Simulation summary

r2SCAN meta-GGA predicts that monoclinic Pd3 Sb2 Sr2 (C2/m) has an interband ε2 (3 eV) of 8.6 and an interband ε2 (5 eV) of 6.1.
r2SCAN meta-GGA gives MnCo3N (Pm-3m) an interband ε2 (3 eV) of 20 and an interband ε2 (5 eV) of 8.4.
r2SCAN meta-GGA gives orthorhombic Ni4 Si4 Zr3 (Immm) an interband ε2 (3 eV) of 15 and an interband ε2 (5 eV) of 10.
r2SCAN meta-GGA gives monoclinic Al5 Zn1 (Cm) an interband ε2 (0.5 eV) of 150, an interband ε2 (0.75 eV) of 88, an interband ε2 (1 eV) of 96, an interband ε2 (1.25 eV) of 62, an interband ε2 (1.5 eV) of 37 and an interband ε2 (2 eV) of 14.